C₁₆H₁₂N₂O₈PtS₄ in P1̄ by r2SCAN+D3(BJ) => mean electron mass 1.41 electron masses
Ba3 O9 Y4 in R3, ε_biax = +2.4% in the (0001) plane by DFT-PBEsol => volume 17.3 Å³ per atom
Ta6W in R-3 by DFT-PBEsol => density of states within about 0.2 eV of the Fermi level 1.108 states/eV per atom
Ni2AuSn in Ama2, at 4 GPa by PET-OMAD-S (machine-learned potential) => volume 14.1 Å³ per atom